r2SCAN predicts that Mo5O14Cl2 (space group Cm) has a bulk modulus of 26 GPa.
r2SCAN+rVV10 predicts that CuMoTe$_{2}$S$_{6}$ (space group P1) has a volume per atom of 23.9 Å³/atom.
r2SCAN gives BaV$_{3}$NS$_{4}$ (space group Pmmn) (nonmagnetic calculation) a density of 4.48 g/cm³, an atomization energy per atom of 4.95 eV atom⁻¹ and a DOS at the Fermi level of 0.803 per eV per atom.
r2SCAN+rVV10 gives NbNF$_{2}$ (space group P2$_{1}$/c) a volume per atom of 12.6 Å³/atom.
r2SCAN+DMFT at 600 K with a fixed double counting, paramagnetic predicts that Fe$_{4}$Rh$_{3}$Pd (space group P4/mmm) has a band gap of the paramagnetic state from DMFT of 0.0 eV, a maximum DMFT instantaneous local moment √⟨m_z²⟩ of 2.97 μ_B and a largest long-lived local moment along one axis in paramagnetic DMFT of 2.81 μ_B.
r2SCAN+U, by a search for non-collinear orders predicts that MnFe6In3GaTiO18 (space group Pc) has a total magnetic moment allowing for noncollinear order of 0.46 μB per formula unit.
r2SCAN+U gives NiIn$_{2}$GeO$_{6}$ (space group Pna2$_{1}$) a magnetic moment per atom of 0.00 μ_B/atom.
r2SCAN predicts that LaYMo2N6 (space group P42/mnm) has a volume per atom of 12.2 Å³/atom.
r2SCAN+rVV10 gives Ga$_{2}$O$_{2}$(SeO$_{3}$) (space group C2/m) a calculated electronic band gap of 3.78 eV.
r2SCAN predicts that Ca$_{3}$CoO$_{4}$ (space group Pmmm) has a magnetic moment per atom of 0.00 μ_B/atom.
r2SCAN+U+rVV10 predicts that CdMnGeO4 (space group Pnma) has a largest local moment of 4.26 μ_B, a μ$_{0M}$ of 0.00 T and a ferromagnetic stabilization energy relative to the lowest competing magnetic order of -6 meV per magnetic atom.
r2SCAN+U+rVV10 gives AlZrF$_{7}$ (space group P2$_{1}$/c) (nonmagnetic calculation) a density of 4.05 g/cm³.
PBEsol against the same mixture relaxed again gives CuAuGa$_{2}$Al$_{2}$ (space group P4mm) (compare: mixture) a PBEsol energy relative to the mixture of competing phases of 35 meV per atom.
r2SCAN+U gives KFe$_{2}$Ti$_{4}$O$_{11}$(OH) (space group C2/m) a shear elastic modulus of 54 GPa and a Young modulus of 139 GPa.
r2SCAN gives Ta$_{2}$PtSn$_{3}$ (space group Pmma) a volume per atom of 25.2 Å³/atom.
r2SCAN gives Mn$_{3}$Ni$_{24}$Si$_{5}$ (space group Pm$\bar{3}$m) a magnetic moment per atom of 0.61 μ_B/atom.